Calculated properties

Task: estimate the HSE12s result for GaVTa (Imma) (remark: without LO-TO splitting).
Answer: maximum zone-center phonon frequency (no LO-TO splitting) 410 1/cm

Q: What does PET-OMat-S (machine-learned potential) give for RbHS (rubidium bisulfide) (I4/m)?
A: The mean atomic volume is 23.9 Å^3/atom.

Task: estimate the PET-OMat-S (machine-learned potential) result for Cu2BaAs2 (P4/nmm) (remark: without LO-TO splitting).
Answer: maximum zone-center phonon frequency (no LO-TO splitting) 182 1/cm

Q: What does hybrid DFT (HSE06) give for InRhNiHf (F-43m) (keeping the HfRuRhIn lattice)?
A: The D(E) averaged from about 0.2 eV below to about 0.2 eV above E_F is 0.555 states/eV per atom, the spin polarization near E_F is -17.23 % and the maximum local spin moment is 0.255 Bohr magnetons.

Task: estimate the r2SCAN+D3(BJ) result for α-O (C2/m) (at 1.5 GPa) (remark: without LO-TO splitting).
Answer: maximum zone-center phonon frequency (no LO-TO splitting) 1620 1/cm

Q: What does PET-OMat-S+D3(BJ) (machine-learned potential) give for AlNaSe2 (C2/c) (ε_biax = +0.8% in the (001) plane) (remark: doubtful: it relaxed to a cell whose proportions differ from the given one's by over 8%)?
A: The total energy per atom referenced to zero strain is 0.541 meV/atom and the average in-plane stress (σ_xx + σ_yy)/2 (tensile > 0) is 0.460 GPa.

Task: estimate the MACE-MPA-0 (machine-learned potential) result for InAl3P3As (Pmm2) (at 1.5 GPa).
Answer: mean atomic volume 22.3 Å^3/atom

Q: What does DFT (r2SCAN) give for Sc3Si2 (P4/mbm)?
A: The theoretical bandgap energy is 0.00 eV.

Task: estimate the r2SCAN+D4 result for BeSr2N2 (I4/mmm).
Answer: theoretical bandgap energy 1.33 eV

Q: What does EAM (force field) give for Cu2TaTi (P-6m2) (remark: without LO-TO splitting)?
A: The maximum zone-center phonon frequency (no LO-TO splitting) is 264 1/cm.

Task: estimate the DFT (r2SCAN) result for La6As3P (Cm) (remark: without LO-TO splitting).
Answer: maximum zone-center phonon frequency (no LO-TO splitting) 246 1/cm

Task: estimate the DFT (PBEsol) result for NiZrSi (P-62m).
Answer: lowest optical phonon frequency at Γ (imaginary shown as negative) 121.3 1/cm

Q: What does DD-r2SCANH give for In3Ga2P4As (Imm2) (-1.5% biaxial strain in the (001) plane, other dimensions held)?
A: The theoretical bandgap energy is 1.61 eV.

Q: What does MACE-MPA-0 (machine-learned potential) give for Ba3TiS4O (R3m)?
A: The mean atomic volume is 30.1 Å^3/atom.

Q: What does DFT (r2SCAN) give for MnY2Zn3 (P4/mmm)?
A: The net magnetization is 0.58 μ_B/atom.

Task: estimate the LDA (VWN) result for ZrVRu2 (P4/mmm).
Answer: theoretical bandgap energy 0.00 eV

Q: What does PET-OMat-S (machine-learned potential) give for CoAlCa2O5 (P1) (remark: not the ground state)?
A: The ΔH_mix relative to Ca2Al2O5 (Ima2) and Ca2Co2O5 (Ima2) is 4.473 meV/atom.

Task: estimate the DFT (r2SCAN) result for Li3PS4 (lithium tetrathiophosphate) (I-42m) (keeping the Li3PSe4 lattice).
Answer: static dielectric constant 13.5

Task: estimate the OFR2 result for MgNi2IrB (P4/mmm) (keeping the IrNi2InB lattice).
Answer: D(E) averaged from about 0.2 eV below to about 0.2 eV above E_F 0.245 states/eV per atom and maximum local spin moment 0.001 Bohr magnetons

Q: What does DFT (PBEsol) give for AlZr2 (I4/mcm)?
A: The lowest optical phonon frequency at Γ (imaginary shown as negative) is 86.54 1/cm.

Task: estimate the r2SCAN+D3(BJ) result for CdI2-type hafnium(IV) selenide (ε_biax = -1.2% in the (0001) plane).
Answer: lowest optical phonon frequency at Γ (imaginary shown as negative) 106.0 1/cm, κ_l,avg (300 K) 9.605 W m-1 K-1, lattice thermal conductivity perpendicular to the c axis at 300 K 13.47 W m-1 K-1 and isotropic average of the lattice thermal conductivity tensor at 300 K in the absence of isotopic disorder 9.723 W m-1 K-1

Q: What does DFT (r2SCAN) give for RuTiTe (F-43m)?
A: The Poisson's ratio from the Hill-averaged bulk and shear moduli is 0.333, the longitudinal acoustic velocity (polycrystalline average) is 5.434 km/s, the transverse acoustic velocity v_T in polycrystalline form is 2.718 km/s and the Debye temperature from elastic constants is 340.4 K.

Task: estimate the GFN1-xTB (tight binding) result for Sn2GeSi (P3m1) (remark: without LO-TO splitting).
Answer: maximum zone-center phonon frequency (no LO-TO splitting) 295 1/cm

Task: estimate the DFT (r2SCAN) result for GaPtZrLi (F-43m).
Answer: mean atomic volume 15.7 Å^3/atom